Calculated properties

Pd in Fm-3m, C migration by the interstitial mechanism, under 1 bar each of CH4 and H2, as if the solution stayed dilute and no compound formed by r2SCAN+rVV10 + harmonic transition-state theory on rescaled r2SCAN geometries and vibrations (remark: the same calculation in r2SCAN missed its lab check on diffusivities; run without spin, though r2SCAN would give the crystal moments; beyond the dilute limit, so only a formal value) → log10 permeability in atoms/(m·s) at 800 °C 16.5
the reaction Mo(PhEt)2* → Mo(cyclo[C(CHCH3)CHCHCHCHCH])(PhEt)* + H* on Mo(110) precovered with 4.6 CN per nm², 1.75 nm² cell, PhEt: ethylbenzene by RPBE//rev-vdW-DF2 (remark: this method puts whole depositions too far uphill) → energy change of the surface reaction, each species adsorbed on its own 0.54 eV
NEt3 adsorbed on Si(100)-(2×1), with one OH and one H on each dimer, and every OH on the same side of the row, molecular adsorption, coverage 0.85 nm⁻² by r2SCAN+rVV10 → shortest hydrogen bond donated by surface O-H groups, H···N distance 1.52 Å, largest adsorption-induced change in C-N bond length 0.016 Å, largest adsorption-induced change in C-H bond length -0.015 Å
gaseous SnFCl, name: chlorofluorotin by ωB97X-D3(BJ) → distance between Sn and F 1.936 Å, distance between Sn and Cl 2.346 Å, Cl–Sn–F angle 96 deg
Ru(0001), with a full layer of H in fcc hollows, N atom (bonded to H, and to 3 Ru of the surface) of intact adsorbed NH, coverage 0.99 per nm² by r2SCAN on r2SCAN+rVV10 geometries (remark: at best metastable, as a reacted form is lower; a bond of the surface opens) → N Bader charge (ground state) -1.02 e, Bader charge of N with the core hole (hole charge included) -1.11 e, Bader electron gain ΔN of the adsorbate in response to core ionization (overestimates the transferred charge) 0.90
gas-phase reaction Cu(dmap)2 → CuH(dmap) + CH3N(CH3)CH2C(CH3)O, dmap: 1-dimethylamino-2-propoxide by transition-state theory on ωB97M(2)//PBE0-D3(BJ) with Lindemann falloff (remark: the same calculation in ωB97M-V missed its lab check on main-group rates; the saddle lies below the separated products) → log10 of the rate coefficient in s⁻¹ at 300 °C with N2 as bath gas at 100 Pa -0.2
copper (Cu) in #225, (401) slab, miscut from (100), without reconstruction by r2SCAN+rVV10 on rescaled PBEsol geometries (remark: not checked against measurements) → surface energy σ 2.13 J m-2 [lab value: Cu (Fm-3m): mean surface energy = 1.725 J/m²]
gaseous PCl3⁻, doublet, anion of: phosphorus trichloride by ωB97X-D3(BJ) → ZPE 0.082 eV
aluminum arsenide (AlAs), F incorporated on the As sublattice, q = +2, F relaxed off-site, no electron–phonon scattering, defect density 1e20 cm⁻³ by HSE06 (partly with r2SCAN force constants) + T-matrix and Boltzmann transport (remark: the same calculation in r2SCAN missed its lab check on dopants that give free carriers; the defect's scattering is probably a little low) → κph at room temperature for a 20 nm phonon-boundary scattering length 5.72 W m-1 K-1, κph at room temperature for a 100 nm phonon-boundary scattering length 10.2 W m-1 K-1, κph at room temperature for a 1000 nm phonon-boundary scattering length 16.6 W m-1 K-1
amorphous Ga-Zn oxide (Ga:Zn = 1:1), Zn atom (bonded to 5 O; 2.84 Å from the defect) at interstitial H (charge +1; as a hydroxyl; nearest metals Ga at 2.3 Å, Zn at 2.3 Å, Ga at 2.4 Å, Ga at 2.6 Å and Zn at 2.8 Å) by DFT-r2SCAN (remark: not checked against measurements; a learned potential made the glass; without the cell's charged background, about 0.2 eV higher per unit of positive charge; with the core hole its sign may differ) → initial-state Zn 1s core-level shift (CLS) from the mean Zn binding energy in the defect-free film -0.43 eV, change in the atom's initial-state Zn 1s binding energy on introducing the defect 0.17 eV
hydrogen-passivated Ge(100)-2×1 surface with one hydrogen atom on each dimer atom, etch step (*Ge)2(*GeH)GeF + HF(g) + NH3(g) → (*Ge)2GeF2 + *GeH2 + NH3(g) (HF breaking the Ge-Ge dimer bond, with NH3 as the proton's relay), computational cell spanning 1.28 nm² in the surface plane by r2SCAN+rVV10 (remark: its k-points omit Γ, so the gap may be too wide) → highest occupied level of the slab relative to the vacuum level before reaction -5.22 eV, lowest unoccupied level of the slab relative to the vacuum level before reaction -3.83 eV, highest occupied energy level of the slab relative to vacuum after the reaction step and removal of any gaseous product -5.26 eV, slab LUMO energy vs. vacuum after reaction, with any gas-phase product removed -3.79 eV
low quartz (silicon dioxide), Li at an interstitial site, charge 0, spin 1/2, about C1 symmetry, nucleus: O with 2 Si at 1.60 to 1.76 Å and 1 Li at 1.82 Å, 1.76 Å from the atom with the most spin by r2SCAN on HSE06 geometries (remark: this charge is never the stable one; its structure isn't quite that of the measured centre) → eQV_zz/h at the ¹⁷O nucleus -4.28 MHz, spin density integrated over the atom's Voronoi cell 0.121 electrons
a-HfO2 (6.7 OH/nm²), reaction O-[C3H9Si]* + Hf(NEtMe)4 → O-Hf(NEtMe)3* + [C3H9Si]NEtMe (Hf(NEtMe)4 = tetrakis(ethylmethylamido)hafnium) at a full inhibitor layer of (dimethylamino)trimethylsilane (bound by SiMe3(NMe2) + H* → SiC3H9* + C2H7N; 2.5 per nm²), surface cell area 1.19 nm², p = 10 Pa by transition-state theory on r2SCAN+rVV10 (remark: not checked against measurements; one patch of a glass that a learned potential made; with estimated vibrations) → log10 of the prefactor of the reaction from the adsorbed state in s⁻¹ at 250 °C 12.6, lg(k/s⁻¹) for the reaction starting from the adsorbed state, 250 °C -18.3
gaseous WHCl2, name: dichlorohydridotungsten by ωB97M-V without VV10//ωB97X-D3(BJ) (remark: not checked against measurements) → rotationally averaged electronic polarisability in the static limit 10.7 Å³
L10 PtZn in P4/mmm by RPBE//rev-vdW-DF2 (remark: not checked against measurements) → heat of formation -0.55 eV/atom
CH3CH(C)NCHCNCCH(a) → CH3CH(C)NCHCNC(a) + CH(a) on the nickel (111) surface by rev-vdW-DF2 (remark: the saddle has no imaginary mode on a rigid slab; the surface itself rearranges) → C···C distance in the TS, breaking bond 2.08 Å, Bader charge on the adsorbate in the transition state (net) -1.45 e, ZPE difference between transition state and initial state -0.05 eV
gas-phase reaction Rh(allyl)(chd) + NH3 → Rh(NH2)(chd) + propene, chd: 1,3-cyclohexadiene by transition-state theory on ωB97M(2)//PBE0-D3(BJ) (remark: not checked against measurements; the saddle lies below the separated products; the barrier from the reactants' complex may be much higher) → log10 of the pseudo-first-order rate coefficient (s⁻¹) at 200 °C under 100 Pa of the co-reactant -7.1, log10 of the pseudo-first-order rate coefficient (s⁻¹) at 300 °C under 100 Pa of the co-reactant -5.4, log10 of the pseudo-first-order rate coefficient (s⁻¹) at 400 °C under 100 Pa of the co-reactant -4.2
aluminum (Al) in #225, Cu_Al + O_i defect complex, 108-atom host supercell by DFT-r2SCAN (remark: not checked against measurements; may not be converged with the k-mesh) → binding energy Eb in the most energetically favorable arrangement identified (positive values indicate attraction) 0.029 eV
RuSiTi in #62, crystal structure from r2SCAN, cell edges b, a, c in order of increasing length by DFT-PBEsol → ρλ along the a axis at constant λ 65.4 ×10⁻¹⁶ Ω m², resistivity–mean free path product for transport along b, constant-λ approximation 46.4 ×10⁻¹⁶ Ω m², ρλ along the c axis at constant λ 45.7 ×10⁻¹⁶ Ω m², ρ0λ from the directionally averaged conductivity in the constant-mean-free-path approximation 51.1 ×10⁻¹⁶ Ω m²
six-coordinated surface site of ScF3(100), reaction Sc* + F* + HCl(g) → ScCl* + HF(g) at a top Sc atom (originally bonded to 6 F), simulation cell with a 1.62 nm² cross-section parallel to the surface by ωB97M-V//r2SCAN+rVV10 (remark: not checked against measurements) → ΔE of ligand uptake -0.02 eV
2D NbOCl2 (monolayer, NbOI2 prototype), after relaxation of an initially polar structure by DFT-r2SCAN (remark: not checked against measurements) → lattice constant along the metal-oxygen chain axis 3.881 Å, lattice constant along the halogen-bridged axis 6.712 Å, separation of the two outermost atomic planes 3.90 Å, metal dimerization (long minus short metal-metal distance across the halogen bridges) 0.839 Å, in-plane 2D polarization 158 pC/m, mean effective charge of a metal cation over its polar off-centre shift 9.7 e
magnesium–phosphorus neutral-atom pair in isolation, most stable electronic state found, E = 0 for the dissociated atoms by scalar-relativistic LDA (remark: not checked against measurements) → interatomic potential at 0.9 Å 68.46 eV, interatomic potential at 1 Å 46.27 eV, interatomic potential at 1.1 Å 32.26 eV, interatomic potential at 1.2 Å 22.88 eV, interatomic potential at 1.3 Å 16.25 eV, interatomic potential at 1.4 Å 11.39 eV
coherently strained Zn on Al(110) by r2SCAN+rVV10 (remark: this method missed its lab check on wetting; two layers have merged into one denser, buckled layer) → energy change per atom on transferring metal from its unstrained bulk to monolayer 3 -0.06 eV
aqueous cleavage of the Si-H bond of SiH(SiH3)2-H (a cluster model of silicon) by F⁻ with NH4⁺, associative reaction path, 1 M etchant as a preformed complex, 3 added explicit waters by LC-ωPBE-D3(BJ)/SMD//B3LYP-D4 (remark: this method missed its lab check; the change with temperature is unreliable) → log10 of the reaction rate per bond in 1/s from the Eyring equation at 80 °C with the preassociated etchant complex at 1 M -4.1
t-phase HfO2 (space group P42/nmc) with 6.25 cation% Y and 6.25 cation% Ta, epitaxially strained to the (001) plane of the polar phase at 0% biaxial strain, in its own lowest-energy orientation, single Hf28Y2Ta2O64 SQS by r2SCAN+rVV10 (remark: the tetragonal cell is distorted, and is tetragonal only on average) → crystallographic density 10.183 g cm⁻³, effective phonon frequency of the polar modes 208 1/cm
a-Al2O3 (7.2 OH/nm²), surface Al atom (bonded to 4 O, and to N of the adsorbate; 1.5 Å below the adsorbate-free surface's top heavy atom) beside intact adsorbed NH, surface coverage 0.90 nm⁻² by PBEsol ΔSCF on r2SCAN+rVV10 geometries (remark: one small patch, and a learned potential made the glass; the surface is metastable, as it has a lower form; at best metastable, as a reacted form is lower; a bond of the surface opens) → Al 2p3/2 binding energy shift relative to the substrate peak 0.72 eV
GaN(0001), with three Cl for every four top Ga atoms, 1.05 nm² cell by HSE06-D3(BJ)//r2SCAN+rVV10 (remark: the polar slab has an unscreened field) → vacuum-referenced valence-band maximum (VBM) of the slab -8.50 eV, slab EC relative to the vacuum level -4.75 eV
aqueous-phase scission of the germanium–silicon bond in Ge(SiH3)F2-SiH3 (a molecular model for SiGe) by the HF2⁻ ion, 1 M etchant, 3 more waters treated explicitly, associative channel by ωB97M-V/C-PCM//B3LYP-D4 (remark: this method missed its lab check; in ωB97M-V/SMD it lies below a neighboring minimum, so is no barrier from that side) → Gibbs free energy change from the isolated reactants to the fifth transition state, which involves 2 hydrogen transfers, at 25 °C 130.7 kJ mol⁻¹
CaO in the rock-salt structure, stress-free, space group Fm-3m, pseudocubic axes a ≤ b ≤ c by DFT (LDA) (remark: the same calculation in PBEsol on the r2SCAN+rVV10 structure missed its lab check) → optical dielectric constant along the a axis 3.89, high-frequency dielectric constant along b 3.89, clamped-ion dielectric constant in the c direction 3.89
ordered Ga0.125Al0.875N in #8, Co incorporated on the Ga sublattice, ordered structure, atoms exchanged with the bulk elements by r2SCAN with HSE06 band edges (remark: not checked against measurements) → formation energy with the Fermi level at midgap 2.54 eV, thermodynamically stable charge state at EF = E_VBM + Eg/2 -1 e
low-density amorphous InGaZnO4 (5.53 g/cm³), O atom (bonded to 3 In; 3.87 Å from the defect) at an O vacancy (charge 0; the missing O was bonded to 2 Ga and 3 Zn; nearest metals Zn at 1.7 Å, Ga at 1.7 Å, Ga at 2.3 Å, Zn at 2.4 Å and Zn at 2.5 Å) by LAK on r2SCAN geometries (remark: such values missed their lab check; a learned potential made the glass) → oxygen-17 quadrupolar coupling C_Q 4.77 MHz
monoclinic gallia, O self-interstitial, charge +1, spin 1/2, about C1 symmetry, nucleus: Ga with 6 O at 1.90 to 2.03 Å, 2.0 Å from the atom with the most spin by DD-PBE0 on HSE06 geometries (remark: the isotropic part lacks core polarization) → ⁶⁹Ga isotropic hyperfine coupling -19.9 MHz, Ga-69 dipolar hyperfine constant A_dip (A∥ = A_iso + 2A_dip) 2.27 MHz